Calculated properties

UHg2KCl6 (space group Fm-3m, no. 225)
functional: r2SCAN+U
DOS effective mass m_d* of the conduction band: 11 m0
effective DOS N_c (T = 300 K): 9.3e+20 per cm³
energy separation to the next conduction band of the same spin: 0.00 eV
energy separation to the opposite-spin conduction band minimum: 0.48 eV
effective mass of holes: 4.3 m0
hole DOS mass m_dh: 11 m0

V2CaTeO8 (space group C2/m, no. 12)
functional: r2SCAN
DOS effective mass m_d* of the conduction band: 1.8 m0
effective DOS N_c (T = 300 K): 6.1e+19 per cm³
energy separation between the two lowest conduction bands: 0.41 eV
effective mass of holes: 4.0 m0
hole DOS mass m_dh: 5.6 m0
effective density of states in the valence band at 300 K: 3.3e+20 per cm³

MoAgF6 (space group P-1, no. 2)
functional: r2SCAN+U
DOS effective mass m_d* of the conduction band: 5.3 m0
effective DOS N_c (T = 300 K): 3e+20 per cm³
energy separation to the next conduction band of the same spin: 0.03 eV
energy separation to the opposite-spin conduction band minimum: 0.59 eV
effective mass of holes: 3.0 m0
hole DOS mass m_dh: 2.4 m0

UPaCaS6 (space group P-31c, no. 163)
functional: r2SCAN+rVV10
DOS effective mass m_d* of the conduction band: 10 m0
effective DOS N_c (T = 300 K): 7.9e+20 per cm³
energy separation to the next conduction band of the same spin: 0.00 eV
energy separation to the opposite-spin conduction band minimum: 0.45 eV
hole DOS mass m_dh: 20 m0
effective density of states in the valence band at 300 K: 2.3e+21 per cm³

SrAgInF6 (space group P42nm)
functional: r2SCAN
DOS effective mass m_d* of the conduction band: 0.55 m0
effective DOS N_c (T = 300 K): 1e+19 per cm³
energy separation between the two lowest conduction bands: 1.17 eV
effective mass of holes: 5.6 m0
hole DOS mass m_dh: 24 m0
effective density of states in the valence band at 300 K: 2.9e+21 per cm³

TbLiCs2Cl6 (space group Fm-3m, no. 225)
functional: r2SCAN+rVV10
DOS effective mass m_d* of the conduction band: 3.3 m0
effective DOS N_c (T = 300 K): 1.5e+20 per cm³
energy separation between the two lowest conduction bands: 0.00 eV
effective mass of holes: 2.1 m0
hole DOS mass m_dh: 8.2 m0
effective density of states in the valence band at 300 K: 5.8e+20 per cm³

C30H32N6NiO4P2S4 (space group P-1, no. 2)
functional: r2SCAN+rVV10
DOS effective mass m_d* of the conduction band: 13 m0
effective DOS N_c (T = 300 K): 1.2e+21 per cm³
energy separation to the next conduction band of the same spin: 0.50 eV
energy separation to the opposite-spin conduction band minimum: 0.00 eV
effective mass of holes: 13 m0
hole DOS mass m_dh: 5.0 m0

orthorhombic trizirconium tetranitride
functional: r2SCAN
DOS effective mass m_d* of the conduction band: 4.6 m0
effective DOS N_c (T = 300 K): 2.5e+20 per cm³
energy separation between the two lowest conduction bands: 0.00 eV
effective mass of holes: 0.86 m0
hole DOS mass m_dh: 0.88 m0
effective density of states in the valence band at 300 K: 2.1e+19 per cm³

C6H12Cl2CuN4O4 (space group P21/c)
functional: r2SCAN+rVV10
DOS effective mass m_d* of the conduction band: 19 m0
effective DOS N_c (T = 300 K): 2e+21 per cm³
energy separation to the next conduction band of the same spin: 0.00 eV
energy separation to the opposite-spin conduction band minimum: 2.31 eV
effective mass of holes: 18 m0
hole DOS mass m_dh: 13 m0

Rb3ErNb2O8 (space group P-3m1)
functional: r2SCAN
DOS effective mass m_d* of the conduction band: 1.8 m0
effective DOS N_c (T = 300 K): 6e+19 per cm³
energy separation between the two lowest conduction bands: 0.00 eV
effective mass of holes: 3.9 m0
hole DOS mass m_dh: 8.9 m0
effective density of states in the valence band at 300 K: 6.6e+20 per cm³

Ti4Cr2Ba2O13 (space group C2/m, no. 12)
functional: r2SCAN+U
DOS effective mass m_d* of the conduction band: 9.2 m0
effective DOS N_c (T = 300 K): 7e+20 per cm³
energy separation to the next conduction band of the same spin: 0.34 eV
effective mass of holes: 21 m0
hole DOS mass m_dh: 17 m0
effective density of states in the valence band at 300 K: 1.7e+21 per cm³

Ca5SiO4(PO4)2 (space group P212121)
functional: r2SCAN
DOS effective mass m_d* of the conduction band: 0.58 m0
effective DOS N_c (T = 300 K): 1.1e+19 per cm³
energy separation between the two lowest conduction bands: 0.36 eV
effective mass of holes: 37 m0
hole DOS mass m_dh: 18 m0
effective density of states in the valence band at 300 K: 1.9e+21 per cm³

V2PuHgO8 (space group C2/m, no. 12)
functional: r2SCAN
DOS effective mass m_d* of the conduction band: 16 m0
effective DOS N_c (T = 300 K): 1.6e+21 per cm³
energy separation to the next conduction band of the same spin: 0.25 eV
energy separation to the opposite-spin conduction band minimum: 0.79 eV
effective mass of holes: 17 m0
hole DOS mass m_dh: 12 m0

ZnTa2N4 (space group Fd-3m)
functional: r2SCAN
DOS effective mass m_d* of the conduction band: 0.37 m0
effective DOS N_c (T = 300 K): 5.7e+18 per cm³
energy separation between the two lowest conduction bands: 0.00 eV
effective mass of holes: 0.58 m0
hole DOS mass m_dh: 1.0 m0
effective density of states in the valence band at 300 K: 2.6e+19 per cm³

PbIn2F4 (space group I4/mmm)
functional: r2SCAN+rVV10
DOS effective mass m_d* of the conduction band: 0.63 m0
effective DOS N_c (T = 300 K): 1.3e+19 per cm³
energy separation between the two lowest conduction bands: 0.25 eV
effective mass of holes: 1.6 m0
hole DOS mass m_dh: 2.6 m0
effective density of states in the valence band at 300 K: 1.1e+20 per cm³

Ta2CrO5N (space group P1, no. 1)
functional: r2SCAN+U
DOS effective mass m_d* of the conduction band: 1.4 m0
effective DOS N_c (T = 300 K): 4e+19 per cm³
energy separation to the next conduction band of the same spin: 0.11 eV
effective mass of holes: 8.1 m0
hole DOS mass m_dh: 7.0 m0
effective density of states in the valence band at 300 K: 4.6e+20 per cm³

ZnAgKCl4 (space group P2_1/m, no. 11)
functional: r2SCAN+rVV10
DOS effective mass m_d* of the conduction band: 0.42 m0
effective DOS N_c (T = 300 K): 6.8e+18 per cm³
energy separation between the two lowest conduction bands: 1.30 eV
effective mass of holes: 9.2 m0
hole DOS mass m_dh: 8.7 m0
effective density of states in the valence band at 300 K: 6.4e+20 per cm³

RhTlK2Cl8 (space group P2/m, no. 10)
functional: r2SCAN+rVV10
DOS effective mass m_d* of the conduction band: 2.2 m0
effective DOS N_c (T = 300 K): 8.2e+19 per cm³
energy separation between the two lowest conduction bands: 0.40 eV
effective mass of holes: 4.9 m0
hole DOS mass m_dh: 9.3 m0
effective density of states in the valence band at 300 K: 7.2e+20 per cm³

Ni2HTeO6 (space group P1, no. 1)
functional: r2SCAN+U
DOS effective mass m_d* of the conduction band: 8.6 m0
effective DOS N_c (T = 300 K): 6.3e+20 per cm³
energy separation to the next conduction band of the same spin: 1.80 eV
effective mass of holes: 3.7 m0
hole DOS mass m_dh: 4.3 m0
effective density of states in the valence band at 300 K: 2.3e+20 per cm³

PaV(PO4)2 (space group P-3m1)
functional: r2SCAN+U
DOS effective mass m_d* of the conduction band: 9.9 m0
effective DOS N_c (T = 300 K): 7.8e+20 per cm³
energy separation to the next conduction band of the same spin: 0.23 eV
hole DOS mass m_dh: 30 m0
effective density of states in the valence band at 300 K: 4.2e+21 per cm³
E(VB) − E(VB−1) in the spin channel of the valence-band maximum: 0.11 eV

Sc2O2Se (space group P-3m1, no. 164)
functional: r2SCAN
DOS effective mass m_d* of the conduction band: 1.3 m0
effective DOS N_c (T = 300 K): 3.6e+19 per cm³
energy separation between the two lowest conduction bands: 1.33 eV
effective mass of holes: 0.61 m0
hole DOS mass m_dh: 1.7 m0
effective density of states in the valence band at 300 K: 5.4e+19 per cm³

KSiF5 (space group Imm2, no. 44)
functional: r2SCAN
DOS effective mass m_d* of the conduction band: 0.63 m0
effective DOS N_c (T = 300 K): 1.3e+19 per cm³
energy separation between the two lowest conduction bands: 3.65 eV
effective mass of holes: 17 m0
hole DOS mass m_dh: 14 m0
effective density of states in the valence band at 300 K: 1.3e+21 per cm³

Cs2NiN4O12 (space group P-1, no. 2)
functional: r2SCAN+U
DOS effective mass m_d* of the conduction band: 18 m0
effective DOS N_c (T = 300 K): 2e+21 per cm³
energy separation to the next conduction band of the same spin: 0.00 eV
energy separation to the opposite-spin conduction band minimum: 0.01 eV
hole DOS mass m_dh: 9.6 m0
effective density of states in the valence band at 300 K: 7.5e+20 per cm³

MnSc2VO6 (space group P1)
functional: r2SCAN+U
DOS effective mass m_d* of the conduction band: 14 m0
effective DOS N_c (T = 300 K): 1.3e+21 per cm³
energy separation to the next conduction band of the same spin: 0.06 eV
effective mass of holes: 6.1 m0
hole DOS mass m_dh: 11 m0
effective density of states in the valence band at 300 K: 9.5e+20 per cm³